First-principles data

Task: estimate the rigid-ion Morse (force field) result for hexagonal delafossite CuScO2 (-2% [0001] uniaxial strain).
Answer: elastic strain energy 7.794 meV/atom and uniaxial normal stress (compression negative) -9.870 GPa

Q: What does r²SCAN give for AuMgBi (C2/m) (on the lattice of AgMgBi)?
A: The lowest Γ-point phonon frequency excluding acoustic modes (imaginary reported as negative) is 26.46 cm⁻¹.